Simulation summary

Within DFT (r2SCAN), HgCd2ZnO4 (space group Pmn21) is found to have a magnetic moment of 0.00 μB per atom.

Hf3Ta5C6N3 (space group P-31m, No. 162) was studied in DFT (r2SCAN), where its magnetic moment equals 0.00 μB per atom.

CsPd5SnTe2 (space group P4/mmm) was studied in r2SCAN+rVV10, where its magnetic moment equals 0.00 μB per atom.

Within hybrid DFT (HSE06), Sr3PbO4 (space group Fmm2, No. 42) is found to have a magnetic moment of 0.00 μB per atom.

ZrTi4MoO13 (space group C2/m, No. 12) was studied in r2SCAN+rVV10, where its magnetic moment equals 0.00 μB per atom.

Within DFT (r2SCAN), CdAlAsS (space group Pca21) is found to have a magnetic moment of 0.00 μB per atom.

Ba3Sr3Mn4Cr2O18 (space group P321) was studied in DFT (r2SCAN) (remark: the magnetic order is undecided), where its magnetic moment equals 0.13 μB per atom.

Within hybrid DFT (HSE06), BeGa2SiAs4 (space group I-4, No. 82) is found to have a magnetic moment of 0.00 μB per atom.

Within DFT (r2SCAN), Hf2TlN (space group P6_3/mmc, No. 194) is found to have a magnetic moment of 0.00 μB per atom.

Within DFT (r2SCAN), ordered Ni2Sn0.5Ge0.5 (space group P2_1/m, No. 11) is found to have a magnetic moment of 0.00 μB per atom.

Hf3NiPt2 (space group Pnma) was studied in DFT (r2SCAN), where its magnetic moment equals 0.00 μB per atom.

Within DFT (r2SCAN), La3Ni2Cu9 (space group Immm, No. 71) is found to have a magnetic moment of 0.00 μB per atom.

LiGaSn (space group P6_3mc, No. 186) was studied in DFT (r2SCAN), where its magnetic moment equals 0.00 μB per atom.

YMg3N3 (space group P6_3/mmc, No. 194) was studied in DFT (r2SCAN), where its magnetic moment equals 0.00 μB per atom.

V2MoC3 (space group C2/m, No. 12) was studied in DFT (r2SCAN), where its magnetic moment equals 0.00 μB per atom.

Within r2SCAN+U, Mo31SiO47N (space group P1, No. 1) is found to have a magnetic moment of 0.04 μB per atom.

Within DFT (r2SCAN), Zn3GaO4 (space group I-42m, No. 121) is found to have a magnetic moment of 0.00 μB per atom.

ordered Hg0.6Zn0.4BeTe2 (space group C222, No. 21) was studied in DFT (r2SCAN), where its magnetic moment equals 0.00 μB per atom.

TlBiSn6Te8 (space group Fm-3m, No. 225) was studied in r2SCAN+rVV10, where its magnetic moment equals 0.00 μB per atom.

Within r2SCAN+rVV10, CsIn4As3Se2 (space group C2/c) is found to have a magnetic moment of 0.00 μB per atom.

Within r2SCAN+rVV10, CaFe4(AsO4)2(SO4)4 (space group P-1, No. 2) is found to have a magnetic moment of 0.00 μB per atom.

RaCN2 (space group R-3m, No. 166) was studied in r2SCAN+rVV10, where its magnetic moment equals 0.00 μB per atom.

Li2MgHfZrN4 (space group P2_1/m, No. 11) was studied in DFT (r2SCAN), where its magnetic moment equals 0.00 μB per atom.

Within hybrid DFT (HSE06), Sr12BiTa7O32 (space group P1, No. 1) is found to have a magnetic moment of 0.00 μB per atom.